First-principles data

Mo$_{2}$GaC MAX phase (#194), -1% biaxial strain in the (0001) plane | GGA-PBEsol | volume 12.9 Å³ per atom
KNaBaSn (#216) | GGA-PBEsol | volume 34.4 Å³ per atom
LuPd2Ag (P4/mmm), on the lattice of ScPd2Ag | HISS (remark: without LO-TO splitting) | top optical phonon 201 cm⁻¹
ScMnNi$_{4}$ (#216) | r²SCAN | lattice constant a 6.729 Å | density 7.296 g/cm³ | mean distance to the nearest neighbour 2.508 Å
Hg$_{3}$ZnS$_{3}$Te (#160) | GGA-PBEsol | calculated band gap 0.00 eV
SnGe$_{2}$S$_{6}$ (#43) | DFT-LDA | calculated smallest direct gap 2.141 eV
ordered AlP$_{0.2}$Sb$_{0.8}$ (#82) | PET-OMat-S+D3(BJ) (machine-learned potential) | energy of formation -0.15 eV per atom
VMnIrNi (#47), +2% uniaxial strain along [100], other dimensions held | GGA-PBEsol (remark: doubtful) | net moment 0.35 μB per atom
SnHfSi$_{2}$O$_{8}$ (#65) | HSE | calculated band gap 4.73 eV
MnFePd (#107) | GGA-PBEsol (remark: not the ground state) | Poisson's ratio (Hill average) 0.319 | longitudinal speed of sound in a polycrystal 5.290 km/s | transverse speed of sound in a polycrystal 2.728 km/s | elastic Debye temperature 383.6 K
CsYRuH$_{6}$ (#216) | GGA-PBEsol | hole mass (harmonic mean over directions) 3.178 m_e
ZnWF6 (P312) | GGA-PBEsol (remark: doubtful: a missing or small moment may come from starting with too little spin, or none; without LO-TO splitting) | top optical phonon 595 cm⁻¹
TiVTa2C4 (P2/m) | GGA-PBEsol | resistivity at 300 K 27.1 μΩ cm
Ag$_{2}$CoSnS$_{4}$ (#121), -0.8% biaxial strain in the (100) plane | GGA-PBEsol | net moment 0.00 μB per atom
B2 potassium hydride, -2.4% biaxial strain in the (001) plane | GGA-PBEsol | static permittivity 9.5
SrMgAu$_{2}$ (#123) | PET-OMat-S (machine-learned potential) | shear modulus (Hill average) 18.36 GPa | Young's modulus (Hill average) 49.38 GPa | elastic constant C11 65.34 GPa | elastic constant C12 46.85 GPa | elastic constant C13 39.58 GPa | elastic constant C33 99.21 GPa
MoN$_{2}$F$_{4}$ (#2), at 1 GPa | rVV10 | volume 15.1 Å³ per atom
VAg$_{2}$ (#191) | GGA-PBEsol (remark: not the ground state; doubtful) | volume 15.5 Å³ per atom
TiNi$_{5}$ (#65) | r²SCAN | lattice constant a 3.530 Å | lattice constant b 10.56 Å | lattice constant c 3.562 Å | density 8.534 g/cm³ | mean distance to the nearest neighbour 2.472 Å
In$_{2}$GeBi$_{2}$ (#12) | DFT-LDA (remark: doubtful) | density of states within about 0.2 eV of the Fermi level 0.362 states/eV per atom
ordered Ba$_{0.5}$Ca$_{0.5}$ (#166) | GGA-PBEsol | resistivity times mean free path, ρλ (in the basal plane) 20.75 10⁻¹⁶ Ω m² | resistivity times mean free path, ρλ (along c) 25.69 10⁻¹⁶ Ω m²
KSrHf2O6 (P4/mmm), on the lattice of KSrNb2O6 | HSE | calculated band gap 0.00 eV
HfMoS$_{3}$Te (#156), at 2 GPa | r²SCAN | density of states within about 0.2 eV of the Fermi level 0.555 states/eV per atom
In5N2As3 (R3m), at 3 GPa | PET-OMat-S (machine-learned potential) | volume 22.7 Å³ per atom